Computed values

LiMg₃Ge₈ [R-3m] / r2SCAN / lowest zone-center optical phonon frequency (negative if imaginary) 77.79 1/cm